First-principles data

Formula; Symmetry; System; Theory; Remark; Result; measured
GaHfTa; #129; -; SG4; doubtful; N(E) within ~0.4 eV of EF 0.696 states/eV per atom; -
Co2GeZr; #71; -; DFT-HSE06; -; "N(E) within ~0.4 eV of EF 0.266 states/eV per atom; near-EF spin polarization -17.04 %; maximum local spin moment 1.409 μB"; -
Ni6Sc4TiV; #12; under 5 GPa; DFT-PBEsol; -; N(E) within ~0.4 eV of EF 0.870 states/eV per atom; -
AlGe2La2Pt; #7; -; LAK; -; N(E) within ~0.4 eV of EF 0.525 states/eV per atom; -
Cu3Ga; #221; -; DFT-HSE06; -; N(E) within ~0.4 eV of EF 0.250 states/eV per atom; -
VMo3Cu4Al4; I4mm; -; DFT-PBEsol; -; "N(E) within ~0.4 eV of EF 0.477 states/eV per atom; G_Hill 62.71 GPa; aggregate Young's modulus Y (VRH) 167.0 GPa; highest Gamma-point phonon wavenumber of the calculated cell 319.7 1/cm; energy relative to the composition-weighted average of VCuAl and MoCuAl in their P4/nmm forms 3.281 meV atom⁻¹; Poisson's ratio (Voigt–Reuss–Hill average) 0.332"; -
Se8Sn3Ti; #10; [100] axis strained by +3.6%, remaining dimensions unchanged; TASK; -; N(E) within ~0.4 eV of EF 0.178 states/eV per atom; -
NTiZr; #65; -; DFT (LDA); -; N(E) within ~0.4 eV of EF 0.573 states/eV per atom; -
C4MoNb7; #156; -; DFT-PBEsol; -; "N(E) within ~0.4 eV of EF 0.492 states/eV per atom; G_Hill 103.9 GPa; aggregate Young's modulus Y (VRH) 272.2 GPa; highest Gamma-point phonon wavenumber of the calculated cell 658.5 1/cm; energy relative to the composition-weighted average of Mo2C and Nb2C in their P-3m1 forms -10.04 meV atom⁻¹; Poisson's ratio (Voigt–Reuss–Hill average) 0.309"; -
Ta2V2Si4Sb3P; I4mm; -; DFT-PBEsol; -; "N(E) within ~0.4 eV of EF 0.308 states/eV per atom; G_Hill 106.3 GPa; aggregate Young's modulus Y (VRH) 258.7 GPa; highest Gamma-point phonon wavenumber of the calculated cell 460.4 1/cm; energy relative to the composition-weighted average of TaVSi2Sb2 and TaVSi2P2 in their P4mm forms 65.54 meV atom⁻¹; Poisson's ratio (Voigt–Reuss–Hill average) 0.217"; -
Ag6Au2CdZn3; #12; -; DFT-PBEsol; -; "N(E) within ~0.4 eV of EF 0.272 states/eV per atom; highest Gamma-point phonon wavenumber of the calculated cell 186.8 1/cm; energy relative to the composition-weighted average of AuAg2Zn and CdAg2Zn in their P4/mmm forms 2.668 meV atom⁻¹"; -
MnNi3; #166; -; DFT-HSE06; -; "N(E) within ~0.4 eV of EF 0.364 states/eV per atom; near-EF spin polarization -42.80 %; maximum local spin moment 3.947 μB"; MnNi3 (Pm-3m): ordered moment 3.15 μB (for Mn, atomically ordered alloy, approximate value)
VW2S4; C2/m; -; DFT-r2SCAN; -; "N(E) within ~0.4 eV of EF 0.317 states/eV per atom; near-EF spin polarization 23.16 %; highest Gamma-point phonon wavenumber of the calculated cell 408.6 1/cm; maximum local spin moment 2.360 μB"; -
Sc2BiGaO; P4/mmm; -; MS2; -; N(E) within ~0.4 eV of EF 0.641 states/eV per atom; -
Mn3Si; #223; -; PBEsol+SOC; -; "N(E) within ~0.4 eV of EF 1.410 states/eV per atom; maximum local spin moment 0.553 μB; maximum absolute local orbital moment 0.009 μB"; Mn3Si (DO3, Fm-3m): ordered moment 0.19 μB (for Mn, A,C site)
MgAuGa; F-43m; -; BEEF-vdW; -; N(E) within ~0.4 eV of EF 0.402 states/eV per atom; -
GaInO8W2; #44; under 6 GPa; AM05; -; N(E) within ~0.4 eV of EF 0.438 states/eV per atom; -
TiAg2Au; Fmmm; -; DFT-r2SCAN; -; "N(E) within ~0.4 eV of EF 0.648 states/eV per atom; near-EF spin polarization 44.17 %; highest Gamma-point phonon wavenumber of the calculated cell 212.9 1/cm; maximum local spin moment 1.083 μB"; -
AlGaYZn2; #22; -; HSE12; -; "N(E) within ~0.4 eV of EF 0.183 states/eV per atom; highest Gamma-point phonon wavenumber of the calculated cell 297.8 1/cm"; -
CrSe8V3; #164; -; r²SCAN+rVV10; doubtful: two programs disagree under rVV10; "N(E) within ~0.4 eV of EF 0.526 states/eV per atom; energy relative to the composition-weighted average of VSe2 and CrSe2 in their P-3m1 forms 4.867 meV atom⁻¹"; -
AgAu6LiZn4; #139; -; DFT-PBEsol; -; "N(E) within ~0.4 eV of EF 0.254 states/eV per atom; energy relative to the composition-weighted average of Au3AgZn2 and Au3LiZn2 in their P4/mmm forms -1.881 meV atom⁻¹"; -
HfSe4Ta; #10; -; rVV10; -; "N(E) within ~0.4 eV of EF 0.409 states/eV per atom; highest Gamma-point phonon wavenumber of the calculated cell 229.8 1/cm"; -
La4AsPBr4; C2/m; -; HSE06+D3(BJ); -; N(E) within ~0.4 eV of EF 0.256 states/eV per atom; -
MoNbW10; #2; -; DFT (LDA); -; N(E) within ~0.4 eV of EF 0.465 states/eV per atom; -